Computed values

Task: estimate the DFT (r2SCAN) result for orthorhombic RbYbHfF7 (Cmcm, No. 63).
Answer: quadrupole coupling size (Hf) 403 MHz and highest NQR line (Hf) 85.7 MHz

Q: What does DFT (r2SCAN) give for hexagonal lithium monoboride (P63/mmc, No. 194)?
A: The quadrupole coupling size (B) is 2.54 MHz and the highest NQR line (B) is 1.27 MHz.

Task: estimate the DFT (r2SCAN) result for tetragonal La5Zn2Sb (I4/mcm, No. 140).
Answer: quadrupole coupling size (Sb) 184 MHz and highest NQR line (Sb) 55.1 MHz

Task: estimate the DFT (r2SCAN) result for orthorhombic CaCu4Al (Cmmm, No. 65).
Answer: quadrupole coupling size (Al) 6.06 MHz and highest NQR line (Al) 1.81 MHz

Q: What does DFT (r2SCAN) give for Sr2ZnO3 (Immm)?
A: The quadrupole coupling size (Zn) is 60.9 MHz and the highest NQR line (Zn) is 18.3 MHz.

Q: What does r²SCAN+rVV10 give for C8H12Cl2CuN6 (P21/c)?
A: The quadrupole coupling size (Cl) is 24.4 MHz and the highest NQR line (Cl) is 12.2 MHz.

Q: What does r²SCAN+rVV10 give for triclinic C10H8ClMnN3O2 (P-1, No. 2)?
A: The quadrupole coupling size (Cl) is 9.77 MHz and the highest NQR line (Cl) is 4.93 MHz.

Task: estimate the DFT (r2SCAN) result for tetragonal Sr2PdPt4Ge3 (P-4m2, No. 115).
Answer: quadrupole coupling size (Pd) 18.5 MHz and highest NQR line (Pd) 5.55 MHz

Q: What does DFT (r2SCAN) give for SrNi2Si2N (I4/mmm)?
A: The quadrupole coupling size (Ni) is 11.4 MHz, the highest NQR line (Ni) is 5.68 MHz, the field gradient Vzz (Si) is -0.87 ×10²¹ V/m², the field gradient's asymmetry (Si) is 0.00, the field gradient Vzz (N) is 0.89 ×10²¹ V/m² and the field gradient's asymmetry (N) is 0.00.

Task: estimate the DFT (r2SCAN) result for tetragonal Ca2Rh5ZnSi2 (P4/mbm, No. 127).
Answer: quadrupole coupling size (Zn) 4.95 MHz, highest NQR line (Zn) 1.48 MHz, field gradient Vzz (Si) -0.72 ×10²¹ V/m² and field gradient's asymmetry (Si) 0.85

Task: estimate the r²SCAN+rVV10 result for monoclinic NbSe2Br2 (C2/m, No. 12).
Answer: quadrupole coupling size (Br) 194 MHz and highest NQR line (Br) 108 MHz

Q: What does DFT (r2SCAN) give for trigonal ScZrPd2Zn2 (P-3m1, No. 164)?
A: The quadrupole coupling size (Zr) is 15.0 MHz, the highest NQR line (Zr) is 4.50 MHz, the field gradient Vzz (Pd) is 12.3 ×10²¹ V/m², the field gradient's asymmetry (Pd) is 0.00, the quadrupole coupling size (Pd) is 196 MHz and the highest NQR line (Pd) is 58.9 MHz.

Task: estimate the r²SCAN+rVV10 result for triclinic C18H26MgN8O10S2 (P-1, No. 2).
Answer: quadrupole coupling size (S) 40.0 MHz and highest NQR line (S) 22.3 MHz

Task: estimate the r²SCAN+U result for CaCr(PO4)2 (C2/m).
Answer: quadrupole coupling size (Cr) 26.2 MHz, highest NQR line (Cr) 13.6 MHz, field gradient Vzz (P) -3.02 ×10²¹ V/m² and field gradient's asymmetry (P) 0.60

Task: estimate the DFT (r2SCAN) result for monoclinic Li3MnCr2Se6 (C2/m, No. 12).
Answer: quadrupole coupling size (Cr) 2.08 MHz and highest NQR line (Cr) 1.06 MHz

Q: What does r²SCAN+rVV10 give for C8H12N6NiO2S2 (P21/c)?
A: The quadrupole coupling size (O) is 10.4 MHz, the highest NQR line (O) is 3.07 MHz, the field gradient Vzz (S) is -20.3 ×10²¹ V/m², the field gradient's asymmetry (S) is 0.36, the quadrupole coupling size (S) is 34.1 MHz and the highest NQR line (S) is 17.4 MHz.

Task: estimate the DFT (r2SCAN) result for tetragonal ScTi2GaN (P4/mmm, No. 123).
Answer: quadrupole coupling size (Ti) 63.1 MHz, highest NQR line (Ti) 13.4 MHz, field gradient Vzz (Ga) 1.18 ×10²¹ V/m², field gradient's asymmetry (Ga) 0.14, quadrupole coupling size (Ga) 4.87 MHz and highest NQR line (Ga) 2.44 MHz

Q: What does r²SCAN+rVV10 give for monoclinic La3SbAsN (P21/m, No. 11)?
A: The quadrupole coupling size (As) is 14.1 MHz, the highest NQR line (As) is 7.33 MHz, the field gradient Vzz (N) is -1.25 ×10²¹ V/m², the field gradient's asymmetry (N) is 0.18, the quadrupole coupling size (N) is 0.617 MHz and the highest NQR line (N) is 0.490 MHz.

Q: What does DFT (r2SCAN) give for Zn3ScAlO6 (R3m)?
A: The quadrupole coupling size (Al) is 7.24 MHz and the highest NQR line (Al) is 2.17 MHz.

Task: estimate the DFT (r2SCAN) result for rhombohedral NiPd2Ge4 (R-3m, No. 166).
Answer: quadrupole coupling size (Pd) 65.6 MHz and highest NQR line (Pd) 19.7 MHz

Task: estimate the r²SCAN+rVV10 result for Rb2ZnGeS4 (Fddd).
Answer: quadrupole coupling size (Zn) 4.14 MHz, highest NQR line (Zn) 1.23 MHz, field gradient Vzz (Ge) 0.37 ×10²¹ V/m², field gradient's asymmetry (Ge) 0.48, quadrupole coupling size (Ge) 1.74 MHz and highest NQR line (Ge) 0.284 MHz

Task: estimate the r²SCAN+rVV10 result for C13H12Cl2N2OZn (P-1).
Answer: quadrupole coupling size (O) 10.3 MHz and highest NQR line (O) 2.92 MHz

Task: estimate the DFT (r2SCAN) result for Ti5NiSb2 (I4/mcm).
Answer: quadrupole coupling size (Sb) 166 MHz and highest NQR line (Sb) 45.3 MHz

Task: estimate the DFT (r2SCAN) result for CaSO4 (Pmn21).
Answer: quadrupole coupling size (S) 0.844 MHz and highest NQR line (S) 0.451 MHz

Task: estimate the r²SCAN+U result for orthorhombic PbFeO(BO3) (Pnma, No. 62).
Answer: quadrupole coupling size (B) 2.51 MHz and highest NQR line (B) 1.26 MHz

Task: estimate the DFT (r2SCAN) result for hexagonal Sc3NiAu2Zn3 (P-62m, No. 189).
Answer: quadrupole coupling size (Zn) 4.11 MHz and highest NQR line (Zn) 1.23 MHz

Q: What does DFT (r2SCAN) give for tetragonal Rb2PdCl2F4 (I4/mmm, No. 139)?
A: The quadrupole coupling size (Cl) is 52.5 MHz, the highest NQR line (Cl) is 26.3 MHz, the field gradient Vzz (F) is 21.0 ×10²¹ V/m² and the field gradient's asymmetry (F) is 0.08.

Q: What does r²SCAN+rVV10 give for triclinic C14H8Cl4N2OS (P-1, No. 2)?
A: The quadrupole coupling size (S) is 29.5 MHz and the highest NQR line (S) is 14.8 MHz.

Task: estimate the DFT (r2SCAN) result for monoclinic Zr8ON2 (C2/m, No. 12).
Answer: quadrupole coupling size (N) 1.20 MHz and highest NQR line (N) 1.01 MHz

Q: What does DFT (r2SCAN) give for orthorhombic BaIn3Ga (Cmcm, No. 63)?
A: The quadrupole coupling size (Ga) is 6.47 MHz and the highest NQR line (Ga) is 3.41 MHz.

Q: What does r²SCAN+rVV10 give for orthorhombic K2NaI3 (Immm, No. 71)?
A: The quadrupole coupling size (Na) is 0.716 MHz and the highest NQR line (Na) is 0.378 MHz.

Q: What does DFT (r2SCAN) give for tetragonal Ti2MoFe5B2 (P4/mbm, No. 127)?
A: The quadrupole coupling size (Mo) is 1.72 MHz, the highest NQR line (Mo) is 0.516 MHz, the field gradient Vzz (B) is -0.10 ×10²¹ V/m², the field gradient's asymmetry (B) is 0.08, the quadrupole coupling size (B) is 0.097 MHz and the highest NQR line (B) is 0.048 MHz.